Task: estimate the hybrid DFT (HSE06) result for CaCdZn2Se4 [I-42m] (temperature: 300).
Answer: lattice thermal conductivity in its best direction at 300 K by the Boltzmann equation in HSE06 3.81 W/(m K), mean lattice thermal conductivity with one isotope of each element at 300 K by the Boltzmann equation in HSE06 3.61 W/(m K), share of the heat-carrying phonons' scattering that is by four-phonon collisions at 300 K by the Boltzmann equation in HSE06 14.0 %, free path beyond which half of the heat is carried at 300 K by the Boltzmann equation in HSE06 36.8 nm, lattice thermal conductivity along a at 300 K by the Boltzmann equation in HSE06 3.81 W/(m K) and lattice thermal conductivity along b at 300 K by the Boltzmann equation in HSE06 3.81 W/(m K)

Q: What does hybrid DFT (HSE06) give for ordered CaTe$_{0.25}$Se$_{0.75}$ [#160] (temperature: 300)?
A: The lattice thermal conductivity in its best direction at 300 K by the Boltzmann equation in HSE06 is 4.00 W/(m K), the mean lattice thermal conductivity with one isotope of each element at 300 K by the Boltzmann equation in HSE06 is 3.37 W/(m K), the share of the heat-carrying phonons' scattering that is by four-phonon collisions at 300 K by the Boltzmann equation in HSE06 is 13.1 %, the free path beyond which half of the heat is carried at 300 K by the Boltzmann equation in HSE06 is 18.5 nm, the lattice thermal conductivity along a at 300 K by the Boltzmann equation in HSE06 is 4.00 W/(m K) and the lattice thermal conductivity along b at 300 K by the Boltzmann equation in HSE06 is 4.00 W/(m K).

Q: What does hybrid DFT (HSE06) give for Cd2ZnSe3 [Imm2]?
A: The lattice thermal conductivity in its best direction at 300 K by the Boltzmann equation in HSE06 is 6.84 W/(m K).

Q: What does hybrid DFT (HSE06) give for Al$_2$ZnGeN$_4$ [#121]?
A: The lattice thermal conductivity in its best direction at 300 K by the Boltzmann equation in HSE06 is 83.40 W/(m K).

Task: estimate the hybrid DFT (HSE06) result for Al6C3N2 [R-3m] (temperature: 300, grain: 20).
Answer: lattice thermal conductivity in its best direction at 300 K by the Boltzmann equation in HSE06 26.24 W/(m K), mean lattice thermal conductivity with one isotope of each element at 300 K by the Boltzmann equation in HSE06 25.14 W/(m K), share of the heat-carrying phonons' scattering that is by four-phonon collisions at 300 K by the Boltzmann equation in HSE06 6.4 %, free path beyond which half of the heat is carried at 300 K by the Boltzmann equation in HSE06 37.0 nm, lattice thermal conductivity along a at 300 K by the Boltzmann equation in HSE06 26.24 W/(m K) and lattice thermal conductivity along b at 300 K by the Boltzmann equation in HSE06 26.24 W/(m K)

Task: estimate the hybrid DFT (HSE06) result for TmAgW2O8 [I-4] (temperature: 300).
Answer: lattice thermal conductivity in its best direction at 300 K by the Boltzmann equation in HSE06 1.62 W/(m K), mean lattice thermal conductivity with one isotope of each element at 300 K by the Boltzmann equation in HSE06 1.58 W/(m K), share of the heat-carrying phonons' scattering that is by four-phonon collisions at 300 K by the Boltzmann equation in HSE06 6.9 %, free path beyond which half of the heat is carried at 300 K by the Boltzmann equation in HSE06 5.0 nm, lattice thermal conductivity along a at 300 K by the Boltzmann equation in HSE06 1.62 W/(m K) and lattice thermal conductivity along b at 300 K by the Boltzmann equation in HSE06 1.62 W/(m K)

Task: estimate the hybrid DFT (HSE06) result for rock-salt manganous oxide [#225] (temperature: 300) (remark: without scattering by spins).
Answer: lattice thermal conductivity in its best direction at 300 K by the Boltzmann equation in HSE06 12.82 W/(m K), mean lattice thermal conductivity with one isotope of each element at 300 K by the Boltzmann equation in HSE06 12.83 W/(m K), lattice thermal conductivity along a at 300 K by the Boltzmann equation in HSE06 12.82 W/(m K), lattice thermal conductivity along b at 300 K by the Boltzmann equation in HSE06 12.82 W/(m K) and lattice thermal conductivity along c at 300 K by the Boltzmann equation in HSE06 12.82 W/(m K)
As measured, it has a thermal conductivity of 11 W/(m K) (298 K) and a thermal conductivity of 11.8 W/(m K) (manganosite, 298 K).

Q: What does hybrid DFT (HSE06) give for actinium sesquioxide (Ac$_2$O$_3$) [#164]?
A: The lattice thermal conductivity in its best direction at 300 K by the Boltzmann equation in HSE06 is 3.21 W/(m K).